First-principles data

According to HSE06, Rb2CuAuI2Br4 in Fmmm (remark: doubtful: the cell and its end members may not have kept one structure) has an energy of mixing from Rb2CuAuI6 and Rb2CuAuBr6 in the I4/mmm structure of -4.866 meV/atom.